Calculations on Zn₁₁Ni₆La₂ in R32, No. 155 with DFT (r2SCAN) yield a magnetic moment of 0.0 μ_B/atom. With optB86b-vdW, we obtain for Te₈IBr in P1, No. 1 a magnetic moment of 0.0 μ_B/atom. Calculations on Cu2NiO4 in Imma with DFT (r2SCAN) yield a magnetic moment of 0.3 μ_B/atom. Calculations on HgBaSi in P6₃/mmc, No. 194 with r2SCAN+rVV10 yield a magnetic moment of 0.0 μ_B/atom. With DFT (PBE), we obtain for Os₂ErSi₂ in I4/mmm, No. 139 (remark: 4f moments left out) a magnetic moment of 0.0 μ_B/atom. Calculations on Ga₈Ir₃Np₃ in Imm2, No. 44 with DFT (r2SCAN) yield a magnetic moment of 0.0 μ_B/atom. Calculations on PtPd₈Se in Cmmm, No. 65 with DFT (PBE) yield a magnetic moment of 0.1 μ_B/atom. With DFT (r2SCAN), we obtain for V₄SeS₃ in P6̄m2, No. 187 a magnetic moment of 0.0 μ_B/atom. With r2SCAN+U, we obtain for TiNaF₄ in P2₁/c, No. 14 a magnetic moment of 0.0 μ_B/atom. With r2SCAN+rVV10, we obtain for LiPbBr3 in Pnma a magnetic moment of 0.0 μ_B/atom. With DFT (PBE), we obtain for NpCsO₄ in Cmcm, No. 63 a magnetic moment of 0.0 μ_B/atom. Calculations on PtBa in Pm3̄m, No. 221 with DFT (PBE) yield a magnetic moment of 0.0 μ_B/atom. With DFT (r2SCAN), we obtain for IrB in I4₁md, No. 109 a magnetic moment of 0.0 μ_B/atom. With r2SCAN+rVV10, we obtain for Sn₂K₂O₃ in I2₁3, No. 199 a magnetic moment of 0.0 μ_B/atom. Calculations on Cs₄Fe₃O₁₂ in P1̄, No. 2 with r2SCAN+U (remark: the magnetic order is undecided) yield a magnetic moment of 0.2 μ_B/atom. Calculations on Pb₅O₄S in Pmmn, No. 59 with r2SCAN+rVV10 yield a magnetic moment of 0.0 μ_B/atom.